DFT results

- elementary step SiCl3N(C(CH3)(NCH3))(CH3)* → SiCl3* + Me-amd* on the silicon-terminated (111) surface of CoSi2, Me-amd: N,N'-dimethylacetamidinate: RPBE//rev-vdW-DF2 (remark: a lower, chelated state may have been missed; only an estimate, as no saddle converged; the reactant is unbound in this method, so this means little) energy barrier for the surface reaction from the adsorbed initial state 0.56 eV
- bond scission in CH3CHCHC* yielding CH3CCHC* + H* on Si-terminated HfSi(210) (axes chosen so that b < c < a): rev-vdW-DF2 (remark: this method missed its lab check) energy barrier for the surface reaction from the adsorbed initial state 1.06 eV
- CO2* → CO* + O* on Ru(0001) precovered with 5.9 × 10¹⁴ CO cm⁻², 1.02 nm² cell: RPBE//rev-vdW-DF2 (remark: the reactant is unbound in this method, so this means little) energy barrier for the surface reaction from the adsorbed initial state 0.17 eV
- cyclo[CH(SiI2)CHCHCHCH]* ⟶ (Cp)* + SiI2* on Mo3Si(110) with Si termination: r2SCAN+rVV10//rev-vdW-DF2 (remark: the same calculation in rev-vdW-DF2 missed its lab check; the barrier may be too low, as DFT didn't follow the whole path; the barrier may be far too high, as the path may not begin at the reactant's lowest pose) energy barrier for the surface reaction from the adsorbed initial state 1.12 eV
- N(CH3)2* -> CH3NCH2* + H* on δ-Ni2Si(100) with Ni termination, in the b < a < c setting: optB88-vdW//rev-vdW-DF2 (remark: the same calculation in rev-vdW-DF2 missed its lab check) energy barrier for the surface reaction from the adsorbed initial state 0.85 eV
- *CH2CH → *CH2 + *CH on the Si-terminated (110) facet of Mo5Si3: r2SCAN+rVV10//rev-vdW-DF2 (remark: the same calculation in rev-vdW-DF2 missed its lab check) energy barrier for the surface reaction from the adsorbed initial state 0.95 eV
- reaction MoCp(CO)2(NO)* → MoCp(CO)(NO)* + CO* on Mo(110) precovered with 11.4 O per nm², 1.75 nm² cell: optB88-vdW//rev-vdW-DF2 (remark: the same calculation in rev-vdW-DF2 missed its lab check on clean surfaces' barriers; the layer rearranges into a higher form than its reference, and a lower one may exist; the layer has a lower arrangement that the search missed; the barrier may be too high, as the path starts above the reactants' lowest state) energy barrier for the surface reaction from the adsorbed initial state 1.21 eV, reverse activation energy relative to the separately adsorbed products 1.76 eV
- elementary step TiF* → Ti* + F* on the (100) surface of TiN with mixed N/Ti termination: r2SCAN+rVV10//rev-vdW-DF2 (remark: the same calculation in rev-vdW-DF2 missed its lab check) energy barrier for the surface reaction from the adsorbed initial state 1.23 eV
- splitting of CH3OH* into CH3* + OH* on the mixed aluminum/nickel-terminated NiAl(110) surface: optB88-vdW//rev-vdW-DF2 (remark: the same calculation in rev-vdW-DF2 missed its lab check; a structure isn't fully relaxed) energy barrier for the surface reaction from the adsorbed initial state 1.25 eV, transition-state level on the energy profile, with the gas-phase reactant as zero 0.49 eV
- decomposition of adsorbed CCN to adsorbed CN and adsorbed atomic carbon on Al-terminated Al3Ti(110): rev-vdW-DF2 (remark: this method missed its lab check; a much lower path may exist) energy barrier for the surface reaction from the adsorbed initial state 1.95 eV
- the reaction CH3NC(CH3)(O)NCH3* → CH3NC(CH3)O* + CH3N* on Rh(111): rev-vdW-DF2 (remark: this method missed its lab check) energy barrier for the surface reaction from the adsorbed initial state 0.27 eV
- Si-terminated NiSi2(111): SiCl3OC(CH3)(CHC(CH3)(O))* -> SiCl2OC(CH3)(CHC(CH3)(O))* + Cl*: r2SCAN+rVV10//rev-vdW-DF2 (remark: the same calculation in rev-vdW-DF2 missed its lab check; a lower, chelated state may have been missed) energy barrier for the surface reaction from the adsorbed initial state 1.09 eV